DFT results

AlCuAg2Sc4 in R-3m was studied in r2SCAN, where its formation energy equals -0.3 eV per atom.

orthorhombic MnNiGe in Pnma was studied in LDA (remark: doubtful: it includes the strain energy of another functional's geometry), where its formation energy equals -0.2 eV per atom.

Within PET-OMAD-S (machine-learned potential), HgCd2SnS4 in I-4 is found to have a formation energy of -0.4 eV per atom.

Within vdW-DF3-opt1, TiZr2Hf2N5 in I4mm (remark: doubtful: it includes the strain energy of another functional's geometry) is found to have a formation energy of -2.0 eV per atom.

NiCo5 in P-62m was studied in r2SCAN, where its formation energy equals 0.0 eV per atom.

CuYSTe in P2_1/c was studied in r2SCAN+SOC (remark: doubtful: it includes the strain energy of another functional's geometry), where its formation energy equals -1.4 eV per atom.

Within PBEsol, MnP-type zirconium monotelluride is found to have a formation energy of -1.0 eV per atom.

Within OFR2, NiMo2Ti3 in P4/mmm (remark: doubtful: it includes the strain energy of another functional's geometry) is found to have a formation energy of -0.2 eV per atom.

Within r2SCAN, Zr2WSi2 in P4/mbm is found to have a formation energy of -0.8 eV per atom.

Within PET-OMat-S (machine-learned potential), Ru4Co in R-3m is found to have a formation energy of 0.2 eV per atom.

Sn4PtIrCa2 in Amm2 was studied in HSE06, where its formation energy equals -0.7 eV per atom.

Ga3ZnIr4Ca2 in P-4m2 was studied in PBEsol, where its formation energy equals -0.5 eV per atom.

Within PBEsol, AuCoIr10 in C2/m is found to have a formation energy of 0.2 eV per atom.

Pt7ZrSi2 in I4/mmm was studied in MACE-MPA-0 (machine-learned potential), where its formation energy equals -0.9 eV per atom.

YNp3H8 in Pm-3m was studied in r2SCAN (remark: doubtful: the cells may be in different spin or electronic states, so their differences needn't come from the stated change), where its formation energy equals -0.6 eV per atom.

Within PBEsol+D3(BJ), Ga2InTeSe2 in Cm (remark: doubtful: it includes the strain energy of another functional's geometry) is found to have a formation energy of -0.4 eV per atom.

Within PET-OMat-S (machine-learned potential), Mn3Ge2 in R-3m is found to have a formation energy of -0.1 eV per atom.

Within LDA, V3TiN4 in Pm-3m is found to have a formation energy of -1.6 eV per atom.

Within r2SCAN, LiTlHgTe2 in C2/m is found to have a formation energy of -0.5 eV per atom.

Ca2RbCs3H8 in Amm2 was studied in MACE-MPA-0+D3(BJ) (machine-learned potential), where its formation energy equals -0.5 eV per atom.

Ti8Fe3CoIn4 in P1 was studied in BEEF-vdW (remark: doubtful: it includes the strain energy of another functional's geometry), where its formation energy equals -0.2 eV per atom.

TaSr2RbO5 in Immm was studied in r2SCAN, where its formation energy equals -3.0 eV per atom.

Ga2In3ZnRh8Ti2 in I4/mmm was studied in SG4 (remark: doubtful: it includes the strain energy of another functional's geometry), where its formation energy equals -0.6 eV per atom.

Measurements on MgTiO3 (geikielite, rhombohedral, R-3) find a formation enthalpy of -1573 kJ/mol, or -3.2601 eV/atom (298 K). LiNbO3-type MgTiO3 in R3c was studied in AM05, where its formation energy equals -2.9 eV per atom.

Within PET-MAD-S 1.6+D3(BJ) (machine-learned potential), AgSrTeF in P4/nmm is found to have a formation energy of -2.2 eV per atom.

AlCo3WTi2Ge2 in Pm was studied in PBEsol, where its formation energy equals -0.4 eV per atom.

Ga3AlAu4Zr4 in P-43m was studied in r2SCAN+SOC, where its formation energy equals -0.7 eV per atom.

BiCu2O3 in P2_1/c was studied in r2SCAN, where its formation energy equals -0.8 eV per atom.

Sn4BiTe5 in I4/m was studied in PBEsol, where its formation energy equals -0.2 eV per atom.

Within HSE06, Cs6TeSO8F2 in F-43m is found to have a formation energy of -1.9 eV per atom.

ScYLa2O6 in R3 was studied in LDA, where its formation energy equals -3.8 eV per atom.

Within PBEsol, Ag2CuNTe4 in P-421m is found to have a formation energy of 0.3 eV per atom.